DFT results

r²SCAN run on (110) FeCo4Ga3 surface in No. 123 finished: γ_surf = 1.80 J/m²